molybdenum (Im-3m), brittle cleavage along a (100) sheet of In solutes occupying Mo lattice sites, indium sheet concentration 2.52/nm², equivalent to 1 in every 4 primitive planar cells, neutral supercell, split at an interlayer distance of 1.58 Å by DFT-r2SCAN (remark: not checked against measurements; r2SCAN probably overstates the clean faces' magnetism) -> rigid ΔW_sep per In atom (doped minus pure crystal) -2.82 eV, maximum traction under rigid separation 37.2 GPa, relative change in maximum cleavage stress compared with the pristine crystal -13.2 %